Computed values

| formula | space group | case | theory | result | observed |
|---|---|---|---|---|---|
| monoclinic In3 Sn1 | Cm | - | BLYP | N(E) within ~0.2 eV of EF 0.501 states/eV per atom | - |
| orthorhombic Hf2 Si4 Ta1 Ti1 | Pmmm | external pressure of 12 GPa | RPBE | N(E) within ~0.2 eV of EF 0.473 states/eV per atom | - |
| monoclinic P3 Re1 Ta1 W1 | Cm | - | PBEsol | N(E) within ~0.2 eV of EF 0.395 states/eV per atom | - |
| cubic Mn1 Pd3 | Pm3̄m | - | r2SCAN+rVV10 | N(E) within ~0.2 eV of EF 0.765 states/eV per atom; avg. Fermi velocity vF 4.237 10⁵ m/s; DOS spin polarization near EF -33.86 %; maximum site-projected spin moment 4.131 μB | Mn1 Pd3 (long-period Cu3Au-type superlattice, I4/mmm): ordered moment = 4.1 μB (powder, for Mn, neutron diffraction) |
| trigonal Co2 Si6 V1 | P3̄m1 | - | r²SCAN | N(E) within ~0.2 eV of EF 0.337 states/eV per atom | - |
| rock-salt VN | Fm3̄m | - | rSCAN | N(E) within ~0.2 eV of EF 0.811 states/eV per atom; avg. Fermi velocity vF 4.400 10⁵ m/s | - |
| trigonal Ag2 Mn1 N2 | P3̄m1 | - | PBEsol | N(E) within ~0.2 eV of EF 0.394 states/eV per atom; DOS spin polarization near EF 35.50 %; maximum site-projected spin moment 2.204 μB | - |
| CsCl-type CoSi | - | - | PW91 | N(E) within ~0.2 eV of EF 0.824 states/eV per atom; DOS spin polarization near EF -57.27 %; maximum site-projected spin moment 0.608 μB | - |
| RhNi2Al3 | P-3m1 | - | LAK | N(E) within ~0.2 eV of EF 0.574 states/eV per atom | - |
| ZrPt2NiGe4 | Pm | - | r²SCAN | N(E) within ~0.2 eV of EF 0.456 states/eV per atom | - |
| TaVO4 | Cmmm | - | PBEsol | N(E) within ~0.2 eV of EF 0.553 states/eV per atom; DOS spin polarization near EF 88.37 %; maximum site-projected spin moment 1.672 μB | - |
| trigonal ordered Ge₀.₅Si₂Sn₀.₅C₂ | P3m1 | - | r²SCAN | N(E) within ~0.2 eV of EF 0.088 states/eV per atom | - |